DFT results

Task: estimate the r2SCAN result for a Mg-on-Zn substitution in indium gallium zinc oxide [R3m] (modeled as ordered, uncharged defect).
Answer: d(Mg–O) for the 3 closest O atoms 1.99 Å, longitudinal force constant Φ$_L$(Mg–O) for the 3 O atoms nearest to Mg 5.4 eV/Å², interatomic distance r(Mg–O) to the 4th closest O atom 2.00 Å, Mg–O stretching force constant for the 4th nearest O atom 4.8 eV/Å², interatomic distance r(Mg–O) to the 5th closest O atom 2.35 Å and Mg–O stretching force constant for the 5th nearest O atom -1.1 eV/Å²

Task: estimate the PBE0-D3(BJ)//ωB97X-D3(BJ) result for the gas-phase ion-pair formation e⁻ + ZnMe(OtBu) → Zn(OtBu)⁺ + CH3⁻ + e⁻ (remark: not checked against measurements).
Answer: thermochemical threshold at 0 K 11.17 eV

Task: estimate the r²SCAN ΔSCF on r²SCAN+rVV10 geometries result for a surface F atom (bonded to 2 Al; 0.2 Å above the adsorbate-free surface's top heavy atom) beside reacted BCl3 (split into BCl2 (on O) and Cl (on Al)) on a-Al$_2$O$_3$ (7.2 F/nm²) (at a coverage of 0.90/nm²) (remark: its lab check passed, but had no case like this; one small patch, and a learned potential made the glass; the surface is metastable, as it has a lower form; other products may be lower).
Answer: binding energy E$_b$ of the fluorine 1s level with respect to the vacuum level of the surface without adsorbates (calibrated to one measured line) 693.03 eV

Q: What does r2SCAN give for an O atom (bonded to 3 In; 2.37 Å from the defect) at interstitial H (charge -1; as a hydroxyl; nearest metals Ga at 2.3 Å, In at 2.5 Å, In at 2.5 Å, In at 2.8 Å and Ga at 2.9 Å) in amorphous 3:1:1 indium-gallium-zinc oxide (remark: such values missed their lab check; a learned potential made the glass; it may ionize in a larger cell; metals trap two of the electrons, and in HSE06 such forms are almost never as stable as charge +1; includes a lasting rearrangement of the glass)?
A: The C_Q(¹⁷O) is 5.68 MHz and the electric field gradient asymmetry parameter is 0.20.

Task: estimate the HISS result for a Si dangling bond (backed by two Si and one Ge, a centre of the Pb family) near the interface of SiO2 on Si0.75Ge0.25(001) strained to Si (0.9 Å into the Si0.75Ge0.25 from interface 1, total charge +1, reaction: Si-H + H in a bond of the channel → bare Si + H2) (remark: one path at one site in one model; the reactants have a lower arrangement; the same calculation in HSE06 missed its lab check).
Answer: forward energy barrier 1.03 eV and reaction energy, ΔE 0.41 eV

Task: estimate the r²SCAN+rVV10 result for one H2O molecule on free-standing monolayer h-BN with a triangular nine-atom hole (six B and three N) whose 9 rim atoms each carry one H (in its physisorption well on the way out).
Answer: center-of-mass distance from the midplane of the sheet 2.10 Å, lateral distance of the center of mass from the defect center 1.37 Å, angle between the line from the molecule's O to the mean of its H and the normal that points away from the sheet 53 degrees, net charge of the molecule from Bader analysis -0.01 e, minimum distance between H of the molecule and N of the sheet 2.17 Å and minimum distance between O of the molecule and H of the sheet 2.25 Å

Q: What does scalar-relativistic r²SCAN give for an isolated system of one neutral neon atom and one neutral sulfur atom (lowest-lying state found, rV(r)/(Z_1Z_2) in atomic units) (remark: not checked against measurements)?
A: The ratio of the interatomic potential to the unscreened nuclear Coulomb repulsion at 2.4 Å is 0.000257, the ratio of the interatomic potential to the unscreened nuclear Coulomb repulsion at 2.6 Å is 0.000113 and the ratio of the interatomic potential to the unscreened nuclear Coulomb repulsion at 2.8 Å is 4.13e-05.

Task: estimate the RPBE result for Cu substituting for Al at the coincidence interface of Al-terminated θ-CuAl2(001) with Ti(0001) (one antisite per 1.08 nm² of interface, 3:15 surface-cell match, rotation angle 15°, Ti under 0.1% and -3.6% in-plane strain) (remark: the same calculation in r2SCAN missed its lab check; an idealized interface, with no sites tried inside the Ti; the partner has distorted; the interface was relaxed in a higher electronic state; the conductor would break within itself first).
Answer: ΔW$_{sep}$ per antisite (Rice–Wang), antisite on the CuAl$_2$ fracture surface, negative if embrittling 0.07 eV

Q: What does rev-vdW-DF2 give for Rh(C$_2$H$_4$)(CO)$_2$(ads) → Rh(CO)$_2$(ads) + C$_2$H$_4$(ads) on mixed-terminated (Al/Rh) RhAl(110) (remark: this method missed its lab check)?
A: The activation energy (E$_a$) relative to the adsorbed reactant state is 0.65 eV.

Q: What does r²SCAN-D4//rev-vdW-DF2 give for the sublimation 1/2 Ag2(C10H19N2)2(s) → AgC10H19N2(g) (C10H19N2 has SMILES CC(C)(C)N=C1CCC(C)(C)[N-]1) (molecular crystal, SG P21/c, 2 f.u./primitive cell) (remark: the same calculation in rev-vdW-DF2 missed its lab check on differences between like compounds)?
A: The electronic sublimation energy (no vibrational corrections) is 263.2 kJ/mol and the heat of sublimation at 298 K (approximated as static energy − 2RT) is 258.2 kJ/mol.

Q: What does rev-vdW-DF2 give for SiCl$_4$* → SiCl$_3$* + Cl* on Ru(0001) (remark: this method missed its lab check)?
A: The activation energy (E$_a$) relative to the adsorbed reactant state is 0.30 eV and the transition-state energy relative to the gas-phase reactant is -0.31 eV.

Task: estimate the ωB97X-D3(BJ) result for gaseous OsOF (name: fluorooxoosmium).
Answer: Os partial atomic charge (Hirshfeld) 0.42 e, O partial atomic charge (Hirshfeld) -0.21 e, F partial atomic charge (Hirshfeld) -0.21 e, Hirshfeld spin population on the Os atom 0.95, Hirshfeld spin population on the O atom 0.05 and Hirshfeld spin population on the F atom 0.01